Simulation summary

We ran r²SCAN+rVV10 on wurtzite GaN with In on 16.7% of the cation sites ((0001) film at +1% biaxial strain, one quasi-random Ga40In8N48 cell) (remark: this method missed its lab check) and found that its optical permittivity perpendicular to c is 5.83 and its optical permittivity along c is 5.92. When an O atom (bonded to 1 In, 1 Ga and 1 Zn; 2.85 Å from the defect) at an O vacancy holding one H (charge +1; as H on metal; the missing O was bonded to 1 In, 1 Ga and 1 Zn; nearest metals Ga at 1.6 Å, Zn at 2.1 Å, In at 2.5 Å, Zn at 3.0 Å and In at 3.6 Å) in amorphous InGaZnO₄ with a low mass density of 5.24 g cm⁻³ is calculated with r2SCAN meta-GGA (remark: not checked against measurements; a learned potential made the glass; without the cell's charged background, about 0.2 eV higher per unit of positive charge; with the core hole its sign may differ), the initial-state O 1s binding-energy shift (relative to its element's mean in the defect-free film) is 0.03 eV and the initial-state O 1s binding-energy shift (relative to the same atom without the defect) is 0.20 eV. We ran HSE06 hybrid DFT on an adatom of Mg on free-standing monolayer h-BN (remark: such values missed their lab check) and found that its transition level above valence band (+1/0) is 1.13 eV and its transition level relative to the vacuum level (+1/0) is -5.44 eV. When a C atom (in CH2; bonded to 2 H, and to 2 Ir of the surface) of the adsorbed product of the step Me* → CH2* + H* (earlier: Me is adsorbed alone) on bare Ir(111) (coverage 0.98 per nm²) is calculated with RPBE ΔSCF on r²SCAN+rVV10 geometries (remark: the product may have lower forms), the core-level C 1s binding energy (from the Fermi level, calibrated to one measured line) is 283.12 eV. When a Si atom (bonded to 4 O at 1.61 to 1.68 Å; 4.5 Å into the amorphous SiO2 from the electrode's outer plane) in a stack of Mo(110)–amorphous SiO₂–Mo(110) junction with O added at an areal density of 1.8 nm⁻² is calculated with LAK ΔSCF on r²SCAN geometries (remark: atoms' shifts narrowly missed their lab check; one small model of the interface; the stack has a lower, rebuilt form; the oxide's binding energies are probably too high), the core-level Si 2p binding energy (from the Fermi level, calibrated to one measured line) is 103.92 eV. We ran rev-vdW-DF2 on CHCCH* → CHC* + CH* on Si-terminated IrSi(011) (b < a < c) (remark: not checked against measurements) and found that its reaction energy (each species adsorbed separately) is 0.93 eV. We ran rev-vdW-DF2//r²SCAN+rVV10 on the removal of one surface atom as GeO(g) on initially bare Ge(100), with buckled dimers (p(2×2)), after adsorbing 9.4 O per nm² (1.28 nm² cell) (remark: not checked against measurements; a rebuilt layer, which a real surface needn't reach; an upper bound) and found that its removal energy (at the easiest site found, with any ligands taken from the surface) is 2.94 eV. We ran ωB97M-V//ωB97X-D3(BJ) on the gas-phase ion-pair formation e⁻ + SiMe2(nBu) → SiMe(nBu)⁺ + CH3⁻ + e⁻ (remark: not checked against measurements) and found that its thermochemical threshold energy at 0 K is 9.71 eV. When a single Cu adatom on Ru(0001) under 1.5% of biaxial tension is calculated with r²SCAN+rVV10, the distance to the nearest Ru atom (at its lowest site) is 2.49 Å, the height above the clean surface's outermost atom (at its lowest site) is 1.88 Å, the Bader charge (at its lowest site) is 0.05 e and the magnitude of its Hirshfeld spin moment (at its lowest site) is 0.00 μB. We ran r2SCAN meta-GGA on a Zn atom (bonded to 4 O; 3.71 Å from the defect) at interstitial H (charge +1; as a hydroxyl; nearest metals Ga at 2.4 Å, Zn at 2.5 Å, Ga at 2.7 Å, Ga at 2.8 Å and Zn at 2.8 Å) in amorphous gallium-zinc oxide (2:1 Ga:Zn) (remark: such values missed their lab check; a learned potential made the glass) and found that its quadrupole coupling C_Q of ⁶⁷Zn is -28.9 MHz and its field-gradient asymmetry η is 0.85. When gaseous CrI⁻ (septet, anion of: chromium monoiodide) is calculated with ωB97X-D3(BJ) (remark: a ground state's spin is unsure), the Cr-I distance is 2.739 Å. We ran CCSD(T) with measured sublimation enthalpies and rev-vdW-DF2's formation energy of the solid on the reaction Ni(Me-amd)2(g) + 2/3 Si3H8(g) → NiSi2(s) + 2 HMe-amd(g) + 5/3 H2(g) (HMe-amd: N,N'-dimethylacetamidine, Me-amd: N,N'-dimethylacetamidinate) and found that its reaction enthalpy at 298 K is -2.64 eV. When the aqueous conversion of [CuF2(H2O)4] (octahedral, doublet) to [CuF2(H2O)3] (square pyramidal, doublet) (balanced by liquid water) is calculated with ωB97M-V/SMD//B3LYP-D4 with no outer waters (remark: not checked against measurements), the standard Gibbs energy change at 25 °C is -4.4 kJ/mol. When the rutile polymorph of TiO₂ ((111) film at +1% biaxial strain, space group C2, the ideal rutile cell's axes a ≤ b) is calculated with DFT (PBEsol) (remark: not checked against measurements), the lattice constant a is 4.625 Å, the lattice constant b is 4.625 Å, the lattice constant c is 2.939 Å, the volume per formula unit is 31.43 Å³ and the largest deviation of a cell angle from 90° is 0.6 degrees. When one H atom on free-standing monolayer h-BN with a divacancy is calculated with r²SCAN+rVV10 (remark: only between two bound sites, not for getting free; leaving the opening costs more), the zero-point correction to the barrier to pass through the sheet from where it lands is -0.04 eV. We ran DFT (PBEsol) on the Σ = 3 [11̄0] (221̄)//(001) asymmetrical tilt boundary in NaCl-type HfN (remark: not checked against measurements; a lower structure may exist) and found that its grain boundary energy is 1.753 J/m². We ran optB88-vdW//r²SCAN+rVV10 on the reaction N-H* + HfCl4 → N-HfCl3* + HCl at a full inhibitor layer of pivalic acid (bound by tBuCOOH + NH2* → C5H9O2* + NH3; 3.4 per nm²) on a-Si₃N₄ slab terminated by NH₂ (4.3 nm⁻²) and NH (4.3 nm⁻²) (1.16 nm² cell) (remark: not checked against measurements; from a constrained structure, not a true saddle; its edge-sharing tetrahedra may be unusually reactive; one patch of a glass that a learned potential made; the slab has a lower form) and found that its transition-state energy (relative to the separated reactants) is 3.30 eV, its activation barrier (from the adsorbed state) is 3.81 eV and its shift of the transition-state energy by the inhibitor (inhibited less uninhibited surface, each at its best site) is 4.53 eV. We ran harmonic transition-state theory on RPBE//rev-vdW-DF2 on the CH₃CHCH₃(a) → CH₃CCH₃(a) + H(a) step on the C49-TiSi₂(021) slab terminated by Si (bulk cell with a < c < b) (remark: the saddle has no imaginary mode on a rigid slab) and found that its log10 of the forward rate constant in s⁻¹ (200 °C) is 1.3, its log10 of the forward rate constant in s⁻¹ (300 °C) is 3.3, its log10 of the forward rate constant in s⁻¹ (400 °C) is 4.7 and its log10 of the backward rate constant in s⁻¹ (300 °C, per site at unit coverages) is 8.9. When polar orthorhombic (Pca21) ZrO₂ with Y on 3.12% of the cation sites and Ta on 3.12% of the cation sites (stress-free, one quasi-random Zr30YTaO64 cell) is calculated with r²SCAN+rVV10, the mean Bader charge of Y is 2.25 e, the mean Bader charge of Zr is 2.69 e, the mean Bader charge of Ta is 3.04 e and the mean Bader charge of O is -1.34 e. We ran DFT-LDA on the perovskite polymorph of SrTiO₃ ((110) film at +3% biaxial strain, space group Cc, pseudocubic axes a ≤ b) (remark: the same calculation in r2SCAN+rVV10 missed its lab check; the cell is polar, so this may be a frozen ferroelectric's response; r2SCAN+rVV10 missed a lab check of how strain shifts anatase's soft mode; omits the quantum motion that keeps real SrTiO3 non-polar) and found that its soft-mode frequency along a is 95 cm-1, its soft-mode frequency along b is 95 cm-1, its soft-mode frequency along c is 61 cm-1, its soft-mode share of the ionic permittivity along a is 0.36, its soft-mode share of the ionic permittivity along b is 0.36 and its soft-mode share of the ionic permittivity along c is 0.23. We ran ωB97M-V//PBE0-D3(BJ) on the gas-phase reaction [InMe2(SMe)]2 → 2 InMe2(SMe) (remark: not checked against measurements) and found that its dissociation enthalpy at 298 K is 158.1 kJ/mol, its Gibbs energy of reaction at 298 K and 1 bar is 94 kJ/mol, its Gibbs energy of reaction at 500 K and 1 bar is 52 kJ/mol and its Gibbs energy of reaction at 700 K and 1 bar is 11 kJ/mol. When the gas-phase dissociative ionization e⁻ + TaF5(OMe2) → TaF5⁺ + Me2O + 2 e⁻ is calculated with ωB97M-V//ωB97X-D3(BJ) (remark: not checked against measurements), the thermochemical threshold energy at 0 K is 14.51 eV. When CoSi2 (space group Fm-3m) (fluorite-type structure, in hydrostatic tension) is calculated with r2SCAN meta-GGA, the shortest Co-Si distance (among the unstrained crystal's neighbours, at the highest stress) is 2.62 Å, the longest Co-Si distance (among the unstrained crystal's neighbours, at the highest stress) is 2.62 Å, the shortest Si-Si distance (among the unstrained crystal's neighbours, at the highest stress) is 3.03 Å and the longest Si-Si distance (among the unstrained crystal's neighbours, at the highest stress) is 3.03 Å. When a carbon interstitial defect in hafnium oxide (space group Pca2₁, orthorhombic) is calculated with r2SCAN meta-GGA, the Bader charge of the C atom (defect charge +4) is 2.31 e, the Bader charge of the C atom (defect charge +2) is 1.12 e, the Bader charge of the C atom (defect charge +1) is 0.57 e, the Bader charge of the C atom (defect charge 0) is 0.05 e, the Bader charge of the C atom (defect charge -1) is -0.48 e and the Bader charge of the C atom (defect charge -2) is -0.97 e.